Calculated properties

At the binary-encounter-Bethe (BEB) theory on Hartree-Fock orbitals with an ωB97M-V threshold level, gaseous Ti(CH2Ph)Cl3 (name: (benzyl)trichlorotitanium) (remark: not checked against measurements) shows a total electron-impact ionization cross section at 70 eV of 26.2 Å², a total electron-impact ionization cross section at 100 eV of 25.5 Å², a total electron-impact ionization cross section at 200 eV of 20.2 Å², a total electron-impact ionization cross section at 500 eV of 11.9 Å² and a total electron-impact ionization cross section at 1000 eV of 7.19 Å². According to binary-encounter-Bethe (BEB) theory on G0W0 levels//ωB97X-D3(BJ), gaseous Au(OH) (name: hydroxogold) (remark: not checked against measurements) has a total electron-impact ionization cross section at 70 eV of 9.06 Å², a total electron-impact ionization cross section at 100 eV of 9.01 Å², a total electron-impact ionization cross section at 200 eV of 7.49 Å², a total electron-impact ionization cross section at 500 eV of 4.59 Å² and a total electron-impact ionization cross section at 1000 eV of 2.84 Å².